Calculated properties

| crystal | symmetry | system | lab value | functional | result |
|---|---|---|---|---|---|
| Rb2ReI6 | Fm-3m | - | - | r2SCAN+rVV10 | formation energy -0.83 eV per atom |
| Ba2MgReO6 | Fm-3m | - | - | r2SCAN | formation energy -2.72 eV per atom |
| cubic AuMgLuLi | F-43m, no. 216 | - | - | r2SCAN | volume 19.4 Å³ per atom |
| tetragonal ScYGe | I4/mmm, no. 139 | - | - | r2SCAN | calculated band gap 0.00 eV |
| tetragonal Os₂NiHf | P4/mmm, no. 123 | - | - | r2SCAN | shear modulus 112 GPa; Young's modulus 296 GPa |
| tetragonal NpGeTe | I4/mmm, no. 139 | - | - | r2SCAN+rVV10 | volume 25.4 Å³ per atom |
| monoclinic BeNaAsO₄ | Cc, no. 9 | - | - | r2SCAN | volume 11.8 Å³ per atom |
| BC8 elemental silicon | - | - | Si (Fd-3m): shear modulus 63.7 GPa (300 K); Si (phase not stated): Young's modulus 160 GPa (membrane material) | r2SCAN | shear modulus 74 GPa; Young's modulus 175 GPa |
| villiaumite (sodium fluoride) | - | metal: Na | - | r2SCAN | reduction limit against Na 0.00 V; capacity for Na of the first step of reduction 0 mAh/g; oxidation limit against Na 5.87 V; capacity for Na of the first step of oxidation 426 mAh/g |
| tetragonal hafnium germanate | I4₁/a, no. 88 | - | - | DD-RSH-CAM with spin-orbit coupling | calculated excess of the least direct gap over the band gap by DD-RSH-CAM 0.09 eV |
| tetragonal AcNd | P4/mmm, no. 123 | - | - | r2SCAN | volume 40.2 Å³ per atom |
| cubic Mg₃Gd | Pm-3m, no. 221 | - | - | PBE | largest atomic moment 7.46 μB; magnetisation 0.00 T; size of the spin polarisation at Fermi level 0.0 %; lead of parallel spins over the best other order -104.5 meV per magnetic atom |
| La2O2(O2) | C2/m | - | - | r2SCAN | volume 15.5 Å³ per atom |
| orthorhombic Mn₂NaF₅ | Cmcm, no. 63 | - | - | r2SCAN+U | formation energy -2.93 eV per atom |
| RbBiP2S6 | P21 | - | - | HSE06 with spin-orbit coupling | calculated band gap 2.40 eV |
| triclinic Au₃O₅C | P-1, no. 2 | - | - | r2SCAN+rVV10 | volume 13.9 Å³ per atom |